Calculated properties

Q: What does PBEsol give for Pb<sub>Ga</sub> in Sr<sub>3</sub>Ga<sub>3</sub>Si<sub>2</sub>SbO<sub>14</sub> (space group P321, trigonal) (substituted fraction x = 1/6)?
A: The net spin magnetic moment per cell is 1 μB and the maximum site-projected spin moment is 0.174 μB.

Task: estimate the rev-vdW-DF2 result for CsLiI<sub>2</sub>(001) surface (space group P4/nmm, tetragonal) (film 10.5 angstroms in thickness).
Answer: surface energy 0.1 J m⁻²

Task: estimate the HSE03 result for a (001)-oriented KAuCl₄ surface (space group P2₁/c, #14) (18.1 Å thin film).
Answer: calculated E<sub>g</sub>^dir 2.490 eV

Q: What does PBEsol give for Zn<sub>Cu</sub> in CuF<sub>3</sub> (space group P6<sub>3</sub>22, hexagonal) (substituted fraction x = 1/6)?
A: The net spin magnetic moment per cell is 1 μB and the maximum site-projected spin moment is 0.773 μB.

Task: estimate the r2SCAN+D4 result for NaLiO<sub>2</sub>(11-20) surface (space group P6<sub>3</sub>/mmc, hexagonal) (film 8.2 angstroms in thickness).
Answer: electron affinity χ 1.7 eV

Task: estimate the HISS result for Cu<sub>2</sub>SiTe<sub>3</sub> (space group Cc, monoclinic).
Answer: calculated E<sub>g</sub>^dir 1.305 eV

Q: What does PBEsol give for Rh<sub>4</sub>CoNi<sub>4</sub> (space group I4/mmm, tetragonal) (remark: doubtful)?
A: The magnetization M is 0.0 μB per atom.

Q: What does HISS give for the (100) surface of NaMg2AlS4 (space group I-42m) (12.0 Å film)?
A: The calculated VBM–CBM gap is 3.6 eV.

Task: estimate the r2SCAN result for Mg<sub>6</sub>Cd<sub>15</sub>Sb<sub>2</sub>Te<sub>19</sub> (space group Cm, monoclinic) (near configuration).
Answer: lattice constant a 8.029 angstrom, unit-cell edge length b 13.94 angstrom, c 25.90 angstrom and minimum Sb–Sb separation 3.013 angstrom

Q: What does TM give for Pt<sub>Nb</sub> (11-fold site) in Nb<sub>5</sub>Si<sub>3</sub> (space group Fmmm, orthorhombic) (substituted fraction x = 1/20)?
A: The mean density of states in a window of roughly ±0.4 eV centred on E<sub>F</sub> is 0.434 states/eV per atom.

Task: estimate the r2SCAN result for In<sub>4</sub>GaAs<sub>5</sub>(100) surface (space group I-4, tetragonal) (film 9.5 angstroms in thickness).
Answer: electron affinity χ 3.8 eV

Q: What does HSE06 give for AgCu<sub>2</sub>AuSn<sub>2</sub>(010) surface (space group Cmcm, orthorhombic) (film 18.9 angstroms in thickness)?
A: The mean density of states in a window of roughly ±0.2 eV centred on E<sub>F</sub> is 0.273 states/eV per atom.

Task: estimate the PET-OMat-S (machine-learned potential) result for neutral H<sub>i</sub> in NaSrLaBr<sub>6</sub> (space group P3, trigonal) (27-atom supercell, elemental reference states).
Answer: formation enthalpy 2.2 eV

Task: estimate the MS1 result for TiCu<sub>2</sub>Ge (space group P4/mmm, tetragonal).
Answer: mean density of states in a window of roughly ±0.4 eV centred on E<sub>F</sub> 0.548 states/eV per atom

Q: What does PBEsol give for In<sub>2</sub>Sn(001) surface (space group C2/m, monoclinic) (film 13.0 angstroms in thickness)?
A: The WF is 4.2 eV.

Task: estimate the HSE06 result for N substituting for O (site 1 of 7) in LiCrP2O7 (space group P21) (1 in 28) (remark: doubtful).
Answer: calculated largest gap near E<sub>F</sub> 2.460 eV